First-principles data

We ran ωB97M-V/SMD//B3LYP-D4 on the splitting of the silicon–hydrogen bond of Si(GeH<sub>3</sub>)<sub>3</sub>–H (a cluster mimicking SiGe) by HF dissolved in water (microsolvated by 3 extra waters, 1 mol/L etchant, associative route) (remark: this method missed its lab check) and found that its effective activation Gibbs energy at 25 °C (maximum rise above the lowest preceding minimum, reactants included) is 87.1 kJ/mol, its log10(k<sub>Eyring</sub>/s⁻¹) per bond at 25 °C with 1 mol/L etchant is -2.5 and its Eyring log(k<sub>2</sub>/M⁻¹ s⁻¹) per bond at 25 °C and infinite dilution is -2.5.
When the aqueous cleavage of the Ge-H bond of GeH(GeH3)2-H (a cluster model of germanium) by HF2⁻ with NH4⁺ (direct reaction with 1 M pre-associated etchant without forming an adduct, 3 extra explicit solvent waters) is calculated with PBE0-D3(BJ)/SMD//B3LYP-D4 (remark: this method missed its lab check; ωB97M-V's barriers for Ge and SiGe are far above those from measured etch rates), the effective activation Gibbs energy at 25 °C (maximum rise above the lowest preceding minimum, reactants included) is 130.8 kJ/mol and the log10 k (Eyring, per bond, k in s⁻¹, 25 °C, 1 M preassociated etchant) is -10.1.
We ran ωB97M-V/SMD//B3LYP-D4 on H<sub>2</sub>SO<sub>4</sub>-mediated In–P bond scission in the InP model cluster In(OH)<sub>2</sub>(H<sub>2</sub>O)-PH<sub>2</sub> in water (3 more waters included explicitly, 1 mol dm⁻³ etchant with its components already associated, metal first takes up the new ligand) (remark: this method missed its lab check; the metal has fewer neighbors than in many solids, so may react far more easily than its film; the metal may hold too few waters; ωB97M-V's barriers on metals are below measured ones) and found that its effective activation Gibbs energy at 25 °C (maximum rise above the lowest preceding minimum, reactants included) is 82.8 kJ/mol and its log10 k (Eyring, per bond, k in s⁻¹, 25 °C, 1 M preassociated etchant) is -1.7.
When the aqueous cleavage of the Ge-Si bond of GeH2(SiH3)-SiH3 (a cluster model of SiGe) by HO2⁻ (keeping its O-O bond) (3 further explicit waters, etchant at 1 mol/L, direct path with no adduct) is calculated with r2SCAN-D4/SMD//B3LYP-D4 (remark: this method missed its lab check; rough, as its top isn't a saddle; ωB97M-V's barriers for Ge and SiGe are far above those from measured etch rates), the effective activation Gibbs energy at 25 °C (maximum rise above the lowest preceding minimum, reactants included) is 124.1 kJ/mol and the log10(k<sub>Eyring</sub>/s⁻¹) per bond at 25 °C with 1 mol/L etchant is -9.0.
When HF-mediated Ge–Si bond scission in the SiGe model cluster GeH<sub>2</sub>(OH)-SiH<sub>3</sub> in water (3 additional explicit waters, etchant concentration 1 mol/L, associative mechanism, alternative to the lowest-energy path located) is calculated with ωB97M-V/C-PCM//B3LYP-D4 (remark: this method missed its lab check; ωB97M-V's barriers for Ge and SiGe are far above those from measured etch rates), the effective activation Gibbs energy at 25 °C (maximum rise above the lowest preceding minimum, reactants included) is 169.2 kJ/mol.
When the aqueous-phase reaction of HF with SiH(OH)<sub>2</sub>-SiH<sub>3</sub> (Si cluster model) that breaks the Si-Si bond (microsolvated by 3 extra waters, 1 mol/L etchant, associative route) is calculated with LC-ωPBE-D3(BJ)/SMD//B3LYP-D4 (remark: this method missed its lab check), the effective activation Gibbs energy at 25 °C (maximum rise above the lowest preceding minimum, reactants included) is 87.6 kJ/mol and the log10(k<sub>Eyring</sub>/s⁻¹) per bond at 25 °C with 1 mol/L etchant is -2.6.
When the aqueous cleavage of the Ge-S bond of Ge(OH)3-SGeH3 (a cluster model of sulfur-passivated germanium) by HCl (3 extra explicit H2O, preassociated etchant at 1 mol/L, alternative to the lowest path found, direct route, no adduct) is calculated with ωB97M-V/SMD//B3LYP-D4 (remark: this method missed its lab check), the effective activation Gibbs energy at 25 °C (maximum rise above the lowest preceding minimum, reactants included) is 79.3 kJ/mol.
When the oxidation of the In–Sb bond in the InSb cluster model In(OH)<sub>2</sub>(H<sub>2</sub>O)-SbH<sub>2</sub> by H<sub>2</sub>O<sub>2</sub> in aqueous solution (multistep oxidation in 1 M etchant with 3 extra explicit solvent waters) is calculated with ωB97M-V/C-PCM//B3LYP-D4 (remark: this method missed its lab check; probably too high, as this functional overestimates saddles with a long O-O bond; the metal has fewer neighbors than in many solids, so may react far more easily than its film; the metal may hold too few waters; ωB97M-V's barriers on metals are below measured ones), the effective activation Gibbs energy at 25 °C (maximum rise above the lowest preceding minimum, reactants included) is 122.0 kJ/mol and the log10(k<sub>Eyring</sub>/s⁻¹) per bond at 25 °C with 1 mol/L etchant is -8.6.
We ran PBE0-D3(BJ)/SMD//B3LYP-D4 on HF-mediated Ge–O bond scission in the GeO<sub>2</sub> model cluster Ge(OH)<sub>3</sub>-OGeH<sub>3</sub> in water (microsolvated by 3 extra waters, 1 mol/L etchant, associative route) (remark: this method missed its lab check) and found that its effective activation Gibbs energy at 25 °C (maximum rise above the lowest preceding minimum, reactants included) is 44.9 kJ/mol and its log10(k<sub>Eyring</sub>/s⁻¹) per bond at 25 °C with 1 mol/L etchant is 4.9.
We ran LC-ωPBE-D3(BJ)/SMD//B3LYP-D4 on the oxidation of the Ge–Si bond in the SiGe cluster model Ge(GeH<sub>3</sub>)<sub>2</sub>(OH)-SiH<sub>3</sub> by H<sub>2</sub>O<sub>2</sub> in aqueous solution (multistep oxidation in 1 M etchant with 3 extra explicit solvent waters) (remark: this method missed its lab check; ωB97M-V's barriers for Ge and SiGe are far above those from measured etch rates) and found that its effective activation Gibbs energy at 25 °C (maximum rise above the lowest preceding minimum, reactants included) is 125.6 kJ/mol and its log10(k<sub>Eyring</sub>/s⁻¹) per bond at 25 °C with 1 mol/L etchant is -9.2.
We ran r2SCAN-D4/SMD//B3LYP-D4 on the aqueous cleavage of the Si-C bond of Si(OH)3-CH2SiH3 (a cluster model of SiC or SiCO) by acid hydrolysis with H3O⁺ (no further explicit waters, etchant at 1 mol/L, direct path with no adduct) (remark: this method missed its lab check; with so few waters the separated reactants lie too high, so the etchant seems too reactive) and found that its effective activation Gibbs energy at 25 °C (maximum rise above the lowest preceding minimum, reactants included) is 113.5 kJ/mol and its log10(k<sub>Eyring</sub>/s⁻¹) per bond at 25 °C with 1 mol/L etchant is -7.1.
When the aqueous cleavage of the Si-N bond of Si(OH)2-NH in the ring Si(OH)2NH(SiH2NH) (a cluster model of silicon nitride) by F⁻ (microsolvated by 3 extra waters, 1 mol/L etchant, associative route) is calculated with ωB97M-V/C-PCM//B3LYP-D4 (remark: this method missed its lab check; ωB97M-V's Si-N barriers are far below those from measured etch rates), the effective activation Gibbs energy at 25 °C (maximum rise above the lowest preceding minimum, reactants included) is 36.3 kJ/mol and the log10(k<sub>Eyring</sub>/s⁻¹) per bond at 25 °C with 1 mol/L etchant is 6.4.